Crystal & Space group & System & Theory & Result \\
\hline
Ru2ZnAl & Fm-3m, No. 225 & partner: MgO(001), face: (0 0 1) & r2SCAN+rVV10 & adhesion energy per unit area on MgO(001) at the r²SCAN+rVV10 level 2.18 J/m^2; r2SCAN+rVV10 wetting ratio with MgO(001) 0.41 \\
Nb3SiTe6 & Pnma, No. 62 & - & r2SCAN+rVV10 & adhesion energy per unit area on MgO(001) at the r²SCAN+rVV10 level 0.39 J/m^2; excess energy per unit area of the interface with MgO(001) (r²SCAN with rVV10 nonlocal correlation) 1.06 J/m^2 \\
W9Re & P-1, No. 2 & - & r2SCAN+rVV10 & adhesion energy per unit area on MgO(001) at the r²SCAN+rVV10 level 1.02 J/m^2; excess energy per unit area of the interface with MgO(001) (r²SCAN with rVV10 nonlocal correlation) 4.12 J/m^2; r2SCAN+rVV10 wetting ratio with MgO(001) 0.13 \\
Ti6SnN3 & P63/mmc & - & r2SCAN+rVV10 & adhesion energy per unit area on MgO(001) at the r²SCAN+rVV10 level 0.93 J/m^2; r2SCAN+rVV10 wetting ratio with MgO(001) 0.21 \\
CaHf3N4 & R-3m, No. 166 & partner: MgO(001) & r2SCAN+rVV10 & adhesion energy per unit area on MgO(001) at the r²SCAN+rVV10 level 0.65 J/m^2; r2SCAN+rVV10 wetting ratio with MgO(001) 0.19; excess energy per unit area of the interface with MgO(001) (r²SCAN with rVV10 nonlocal correlation) 2.30 J/m^2 \\
Ga8As7N & F-43m & - & r2SCAN+rVV10 & adhesion energy per unit area on MgO(001) at the r²SCAN+rVV10 level 0.30 J/m^2 \\
PaTe & Pm-3m & partner: MgO(001) & r2SCAN+rVV10 & adhesion energy per unit area on MgO(001) at the r²SCAN+rVV10 level 0.64 J/m^2; r2SCAN+rVV10 wetting ratio with MgO(001) 0.33; excess energy per unit area of the interface with MgO(001) (r²SCAN with rVV10 nonlocal correlation) 1.59 J/m^2 \\
ordered Hf0.5Ti0.5C & R-3m, No. 166 & partner: MgO(001) & r2SCAN+rVV10 & adhesion energy per unit area on MgO(001) at the r²SCAN+rVV10 level 2.38 J/m^2 \\